Computed values

Q: What does TM give for monoclinic Ta₁₀MoW in No. 12 ((001) in-plane biaxial strain of +1.5%)?
A: The mean density of states in a window of roughly ±0.4 eV centred on E_F is 1.149 states/eV per atom.